First-principles data

Calculations on MoCl5 adsorbed on a full inhibitor layer of butylphosphonic acid (bound by BuPO3H2 + OH* → PC4H10O3* + H2O; 5.6 per nm²) on Cu$_{2}$O(100) with 5.6×10¹⁴ cm⁻² bridging OH (copper native oxide model) (1.43 nm² periodic slab, gas held at 10 Pa) with transition-state theory on optB88-vdW//r2SCAN+rVV10 (remark: not checked against measurements; the adsorbed precursor is ionized, so this holds only at about one per cell; with estimated vibrations) yield a base-10 logarithm of the equilibrium fractional coverage of the intact adsorbate at 400 °C, without reactions of -6.9.

Calculations on tricarbonyl(trimethylenemethane)ruthenium adsorbed on a full inhibitor layer of butylphosphonic acid (bound by BuPO3H2 + H* → PC4H10O3* + H2; 5.1 per nm²), less one molecule per cell, on H-passivated Si(100)-2×1 with each dimer atom bonded to one H (1.18 nm² periodic slab, gas held at 10 Pa) with transition-state theory on r2SCAN+rVV10 (remark: not checked against measurements; with estimated vibrations) yield a base-10 logarithm of the equilibrium fractional coverage of the intact adsorbate at 250 °C, without reactions of -8.5.

Calculations on bis(2,4-dimethylpentadienyl)ruthenium adsorbed on a full inhibitor layer of acetic acid (bound by AcOH + OH* → C2H3O2* + H2O; 0.7 per nm²) on methylated amorphous SiO2 (a model of SiOCH), with 2.8 Si-CH3 and 1.4 OH per nm² (1.45 nm² cell, gas at 10 Pa) with transition-state theory on ωB97M-V//r2SCAN+rVV10 (remark: not checked against measurements; one patch of a glass that a learned potential made; the slab may have a lower form; with estimated vibrations) yield a base-10 logarithm of the equilibrium fractional coverage of the intact adsorbate at 250 °C, without reactions of -9.0.

With transition-state theory on optB88-vdW//r2SCAN+rVV10, we obtain for (diethylamino)trimethylsilane adsorbed on amorphous Si$_{3}$N$_{4}$ with 4.3×10¹⁴ cm⁻² NH$_{2}$ and 4.3×10¹⁴ cm⁻² NH (1.16 nm² periodic slab, gas held at 10 Pa) (remark: not checked against measurements; one patch of a glass that a learned potential made; the slab has a lower form) a base-10 logarithm of the equilibrium fractional coverage of the intact adsorbate at 250 °C, without reactions of -5.3.

With transition-state theory on HSE06-D3(BJ)//r2SCAN+rVV10, we obtain for MoO2Cl2 adsorbed on a full inhibitor layer of aniline (bound by aniline + OH* → C6H6N* + H2O; 4.5 per nm²) on non-crystalline Al$_{2}$O$_{3}$ with 7.2 surface OH groups per square nanometer (1.11 nm² periodic slab, gas held at 10 Pa) (remark: not checked against measurements; one patch of a glass that a learned potential made; the slab has a lower form; with estimated vibrations) a base-10 logarithm of the equilibrium fractional coverage of the intact adsorbate at 400 °C, without reactions of -10.5.

Calculations on (cyclopentadienyl)tris(dimethylamido)hafnium adsorbed on a full inhibitor layer of (dimethylamino)trimethylsilane (bound by SiMe3(NMe2) → SiC5H14N* + ½ H2; 1.9 per nm²) on bare Ru(0001) (1.57 nm² cell, gas at 10 Pa) with transition-state theory on r2SCAN+rVV10 (remark: not checked against measurements; with estimated vibrations) yield a base-10 logarithm of the equilibrium fractional coverage of the intact adsorbate at 250 °C, without reactions of -13.7.

With transition-state theory on r2SCAN+rVV10, we obtain for Hf(NO3)4 adsorbed on a full inhibitor layer of (dimethylamino)trimethylsilane (bound by SiMe3(NMe2) → SiC5H14N* + ½ H2; 2.0 per nm²) on bare W(110) (1.48 nm² cell, gas at 10 Pa) (remark: not checked against measurements; the adsorbed precursor is ionized, so this holds only at about one per cell; with estimated vibrations) a base-10 logarithm of the equilibrium fractional coverage of the intact adsorbate at 250 °C, without reactions of -4.0.

With transition-state theory on optB88-vdW//r2SCAN+rVV10, we obtain for PH3 adsorbed on non-crystalline HfO$_{2}$ with 6.7 surface OH groups per square nanometer (1.19 nm² periodic slab, gas held at 10 Pa) (remark: not checked against measurements; one patch of a glass that a learned potential made) a base-10 logarithm of the equilibrium fractional coverage of the intact adsorbate at 250 °C, without reactions of -5.6.

With transition-state theory on optB88-vdW//r2SCAN+rVV10, we obtain for MoO2Cl2 adsorbed on a full inhibitor layer of hexafluoroacetylacetone (enol) (bound by Hhfac → C5HO2F6* + ½ H2; 2.6 per nm²), less one molecule per cell, on clean Mo(110) surface (1.54 nm² periodic slab, gas held at 10 Pa) (remark: not checked against measurements; with estimated vibrations) a base-10 logarithm of the equilibrium fractional coverage of the intact adsorbate at 400 °C, without reactions of 0.0.

Calculations on tetrakis(dimethylamido)hafnium adsorbed on a full inhibitor layer of acetic acid (bound by AcOH → C2H3O2* + ½ H2; 6.7 per nm²) on bare Cu(111) (1.48 nm² cell, gas at 10 Pa) with transition-state theory on optB88-vdW//r2SCAN+rVV10 (remark: not checked against measurements; with estimated vibrations) yield a base-10 logarithm of the equilibrium fractional coverage of the intact adsorbate at 250 °C, without reactions of -8.8.

Calculations on tricarbonyl(2,3-dimethylbutadiene)ruthenium adsorbed on a full inhibitor layer of 3-hexyne (bound by hexyne → C6H9* + ½ H2; 2.8 per nm²) on bare TiN(100) surface (1.78 nm² periodic slab, gas held at 10 Pa) with transition-state theory on rev-vdW-DF2//r2SCAN+rVV10 (remark: not checked against measurements; its electronic state is in doubt; with estimated vibrations) yield a base-10 logarithm of the equilibrium fractional coverage of the intact adsorbate at 250 °C, without reactions of -11.3.

Calculations on butanethiol adsorbed on non-crystalline TiO$_{2}$ with 4.1 surface OH groups per square nanometer (1.46 nm² periodic slab, gas held at 10 Pa) with transition-state theory on rev-vdW-DF2//r2SCAN+rVV10 (remark: not checked against measurements; one patch of a glass that a learned potential made) yield a base-10 logarithm of the equilibrium fractional coverage of the intact adsorbate at 250 °C, without reactions of -4.9.

With transition-state theory on optB88-vdW//r2SCAN+rVV10, we obtain for tricarbonyl(trimethylenemethane)ruthenium adsorbed on a full inhibitor layer of (dimethylamino)trimethylsilane (bound by SiMe3(NMe2) → SiC5H14N* + ½ H2; 2.0 per nm²) on clean Co(0001) surface (1.47 nm² periodic slab, gas held at 10 Pa) (remark: not checked against measurements; it binds more strongly between the inhibitors; rates may be too high at low temperature; with estimated vibrations) a base-10 logarithm of the equilibrium fractional coverage of the intact adsorbate at 250 °C, without reactions of -6.3.

With transition-state theory on r2SCAN+rVV10, we obtain for tetrakis(dimethylamido)hafnium adsorbed on a full inhibitor layer of aniline (bound by aniline → C6H6N* + ½ H2; 4.3 per nm²), less one molecule per cell, on bare NiAl(110) surface (0.92 nm² periodic slab, gas held at 10 Pa) (remark: not checked against measurements; crowded by its periodic images; with estimated vibrations) a base-10 logarithm of the equilibrium fractional coverage of the intact adsorbate at 250 °C, without reactions of -8.1.

Calculations on bis(ethylcyclopentadienyl)ruthenium adsorbed on a full inhibitor layer of acetic acid (bound by AcOH + OH* → C2H3O2* + H2O; 5.7 per nm²), less one molecule per cell, on wurtzite CoO(0001) with 5.7 bridging OH per nm² (a model of cobalt's native oxide) (1.40 nm² cell, gas at 10 Pa) with transition-state theory on HSE06-D3(BJ)//r2SCAN+rVV10 (remark: not checked against measurements; with estimated vibrations) yield a base-10 logarithm of the equilibrium fractional coverage of the intact adsorbate at 250 °C, without reactions of -7.5.

Calculations on aniline adsorbed on hydroxylated (0001) surface of wurtzite ZnO with 5.6 bridging OH groups per nm² (1.08 nm² periodic slab, gas held at 10 Pa) with transition-state theory on rev-vdW-DF2//r2SCAN+rVV10 (remark: not checked against measurements; includes a rearrangement of the surface; the polar slab has an unscreened field) yield a base-10 logarithm of the equilibrium fractional coverage of the intact adsorbate at 250 °C, without reactions of -2.1.